r2SCAN+rVV10 predicts that Pca2₁ Hf$_{0.5}$Zr$_{0.5}$O$_2$ with 6.25% La on cation sites, compensated by vacancies on 1.56% of O sites (polar-phase (001) in-plane lattice, ε$_∥$ = -1%, this phase in its lowest-energy epitaxial orientation, single quasirandom Hf$_{15}$Zr$_{15}$La$_2$O$_{63}$ supercell) has an average Bader charge of La of 2.13 e, an average Bader charge of Hf of 2.72 e, an average Bader charge of Zr of 2.68 e and an average Bader charge of O of -1.35 e.